| compound | space group | theory | remark | formation energy [eV per atom] | experiment |
|---|---|---|---|---|---|
| rhombohedral Zn<sub>3</sub>HgCdTe<sub>5</sub> | #160 | DFT-PBEsol | - | -0.32 | - |
| LuBrI2 | P21/m | optB88-vdW | doubtful: it includes the strain energy of another functional's geometry | -1.81 | - |
| Cs2HgSe2 | I4/mmm | SOGGA11 | doubtful: it includes the strain energy of another functional's geometry | -0.75 | - |
| orthorhombic tin monoxide | #29 | DFT (LDA) | - | -1.50 | SnO (P4/nmm): formation enthalpy = -68.4 kcal/mol, or -1.48 eV/atom (single crystal, 298 K) |
| tetragonal Al<sub>2</sub>Mn | #123 | rSCAN | doubtful: it includes the strain energy of another functional's geometry | -0.21 | - |
| Au2GaSb | R-3m | DFT-PBEsol | - | -0.08 | - |
| LaC | I-43m | r2SCAN+D4 | - | 0.51 | - |
| triclinic Ti<sub>4</sub>S<sub>7</sub>O | #1 | MS1 | doubtful: it includes the strain energy of another functional's geometry | -1.40 | - |
| Ga2Al2N3As | Pm | DFT-r2SCAN | - | -0.70 | - |
| tetragonal ZnCdPt<sub>2</sub> | #123 | DFT-PBEsol | - | -0.46 | - |
| HfNbTi2N4 | I4/mmm | N12 | - | -1.48 | - |
| monoclinic Cs<sub>2</sub>GeS<sub>3</sub> | #12 | PET-MAD-S 1.6 (machine-learned potential) | - | -1.18 | - |
| tetragonal Pd<sub>4</sub>Nb | #87 | DFT (LDA) | doubtful: it includes the strain energy of another functional's geometry | -0.38 | - |
| orthorhombic CsPSO<sub>2</sub> | #71 | MACE-MPA-0+D3(BJ) (machine-learned potential) | - | -1.77 | - |
| trigonal Ga<sub>3</sub>AlN<sub>2</sub>P<sub>2</sub> | #156 | r2SCAN-L | - | -0.36 | - |
| tetragonal AlAgSiS<sub>4</sub> | #82 | r2SCAN+rVV10 | - | -0.90 | - |